DFT results

Within LAK + Landauer transport, interstitial F at the 52.2° Σ75 asymmetric GB in bcc Mo with (3 -4 0)/(2 -11 10) planes (site no. 67 of 129 in order of increasing energy from a machine-learning potential, 0.67 solutes per nm²) (remark: the same calculation in r2SCAN missed its lab check on pure metals' clean boundaries) is found to have a solute-induced increase in specific grain boundary resistance of 0.084 fΩ m², a RA of 1.08 fΩ m², a mean electron reflection probability for incidence from the (3 -4 0) grain of 55.5 %, a mean electron reflection probability for incidence from the (2 -11 10) grain of 54.8 % and an areal Landauer conductance of 0.5094 ×10¹⁵ S/m².